{"formula": "bare W(110)", "case": "reaction WF6 → WF5* + F* (dissociative adsorption), 1.13 nm² cell", "xc": "r2SCAN+rVV10", "Bader charge on the reacting F atom in the transition state [e]": -0.72}